Simulation summary

| Crystal | Symmetry | Case | Theory | Remark | Al site moment, m(Al) [μ_B] | Co site moment, m(Co) [μ_B] |
|---|---|---|---|---|---|---|
| Cu | Fm-3m, no. 225 | Al_Cu–Co_Cu defect pair, 108-site supercell, pair separation 3.57 Å, lattice-site separation 3.57 Å, 4 common host neighbors | r²SCAN | a lower filling of the d orbitals may be missing | 0.00 | 1.88 |